Computed values

1. Ac2GaAlO6 [P4/mmm, tetragonal]: HSE06 hybrid DFT theoretical electronic band gap 5.43 eV
2. Mg3Sb2As2O6F6 [Fmm2, orthorhombic]: G0W0 with spin-orbit coupling theoretical electronic band gap 6.12 eV